zinc-blende ZnS [F-43m]
functional: LDA
average ε∞: 6.160
zero-frequency electronic refractive index (directional average): 2.482
birefringence n∥ − n⊥ relative to the optic axis: 0.000
measured: electronic permittivity = 5.2 (sphalerite), refractive index = 2.368 (β, cubic, single crystal, at 589 nm); ZnS (wurtzite, P63mc): size of the birefringence = 0.02

KHI₂ [C2/c, no. 15]
functional: r2SCAN
average ε∞: 2.985
zero-frequency electronic refractive index (directional average): 1.728

CsHg₂GaSe₄ [I222, no. 23]
functional: PBEsol
remark: doubtful
average ε∞: 6.263
zero-frequency electronic refractive index (directional average): 2.503

Al₄P₂AsSb [Amm2, no. 38]
functional: PBEsol
remark: doubtful
average ε∞: 9.764
zero-frequency electronic refractive index (directional average): 3.125